BiInSn [No. 215], in the AuSnBi lattice | GGA-PBEsol (remark: doubtful) | DOS within ~0.4 eV of E_F 0.496 states/eV per atom
Cu4Sn2Sr [No. 140], -1.2% (001) biaxial strain | AM05 | DOS within ~0.4 eV of E_F 0.277 states/eV per atom